Calculations on Cu3Ga4Ge (I4/mcm, tetragonal) with r2SCAN yield a net magnetic moment μ of 0.00 μB per atom.